Calculated properties

CsAgAu2Se2 in C2/m, C2/m order with 33% unlike pairs; GGA-PBEsol; E − E(C2/m order, 67% unlike pairs) 8.439 meV/atom
monoclinic Ag2Bi2CuFr3 in C2/m, monoclinic, ordered C2/m structure with 33% unlike-atom pairs; HSE06 hybrid DFT (remark: doubtful: it includes the strain energy of another functional's geometry); E − E(C2/m order, 67% unlike pairs) -1.334 meV/atom
monoclinic Ba3Cu6Ge2Si in C2/m, monoclinic, ordered C2/m structure with 56% unlike-atom pairs; HSE06 hybrid DFT (remark: doubtful: it includes the strain energy of another functional's geometry); E − E(C2/m order, 67% unlike pairs) -0.139 meV/atom
monoclinic Ag2Cr2S6Sn in C2, monoclinic; MACE-MPA-0 (machine-learned potential); E − E(C2/m order, 67% unlike pairs) -1.747 meV/atom
monoclinic HfPt2S8Sn in C2/c, monoclinic; GGA-PBEsol; E − E(C2/m order, 67% unlike pairs) -9.189 meV/atom
monoclinic In3LaSe6Y2 in C2/m, monoclinic, ordered C2/m structure with 56% unlike-atom pairs; HSE06 hybrid DFT; E − E(C2/m order, 67% unlike pairs) -0.874 meV/atom
monoclinic O6Ta2Ti in Cm, monoclinic; DFT-LDA (remark: doubtful: it includes the strain energy of another functional's geometry); E − E(C2/m order, 67% unlike pairs) -20.01 meV/atom
HfSbTe4 in P2/m; PET-OMAD-S (machine-learned potential) (remark: doubtful: it includes the strain energy of another functional's geometry); E − E(C2/m order, 67% unlike pairs) 6.562 meV/atom